First-principles data

WPd3 (space group I4/mmm)
functional: DFT-r2SCAN
calculated density: 14.14 g/cm^3
nearest-neighbor distance averaged over all atoms: 2.721 angstrom
cell parameter a: 3.848 angstrom
lattice parameter c: 7.980 angstrom
average distance from the W site to its 12 nearest neighbors: 2.755 angstrom

InNH2 (space group R3m)
functional: rev-vdW-DF2
calculated density: 4.074 g/cm^3
nearest-neighbor distance averaged over all atoms: 1.393 angstrom
cell parameter a: 3.556 angstrom
lattice parameter c: 14.61 angstrom
mean radius of the first coordination shell around the indium site: 1.757 angstrom